First-principles data

crystal & symmetry & functional & remark & ΔE$_{f}$ [eV/atom] \\
\hline
VMo$_{2}$ & P-3m1, No. 164 & DFT (PBEsol) & - & -0.11 \\
Au$_{2}$SbSe & R-3m, No. 166 & MS-B86bl & doubtful: it includes the strain energy of another functional's geometry & -0.01 \\
MgCdBeSnS4 & I-4 & DFT (r2SCAN) & - & -0.89 \\
TiCoNiAl & P4$_{2}$22, No. 93 & PET-OMat-S (machine-learned potential) & - & -0.51 \\
SrCu$_{5}$Te$_{6}$ & C2/m, No. 12 & DFT (PBEsol) & - & -0.20 \\
TiSn$_{3}$TeS$_{7}$ & Pm, No. 6 & rev-vdW-DF2 & - & -0.65 \\
YRhZn$_{4}$ & F-43m, No. 216 & RPA@r2SCAN & - & -0.51 \\
V$_{7}$Ga$_{2}$O$_{6}$ & C2/m, No. 12 & DFT (PBEsol) & - & -1.66 \\
K$_{2}$SeCl$_{4}$I$_{2}$ & I4/mmm, No. 139 & PET-OMat-S (machine-learned potential) & - & -1.10 \\
NbRhPtPd & P4mm, No. 99 & PET-OMat-S (machine-learned potential) & - & -0.34 \\
Pb$_{4}$MgSe$_{2}$Te$_{3}$ & I4mm, No. 107 & DFT (r2SCAN) & - & -0.64 \\
ordered InP$_{0.25}$As$_{0.25}$Sb$_{0.5}$ & Aem2, No. 39 & DFT (r2SCAN) & - & -0.29 \\